Simulation summary

α-Al2O3 (R-3c), Ge on Al's site next to a vacancy of Al, charge +1, spin 3/2, about C3 symmetry, nucleus: Al with 6 O at 1.79 to 2.04 Å, 1.94 Å from the atom with the most spin, mean of 3 alike
functional: r2SCAN on HSE06 geometries
remark: a state with opposed spins is lower; the ground state is unsure; the isotropic part lacks core polarization
isotropic hyperfine parameter a for ²⁷Al: -5.37 MHz
b(²⁷Al) = (A<sub>∥</sub> − A<sub>iso</sub>)/2: 0.39 MHz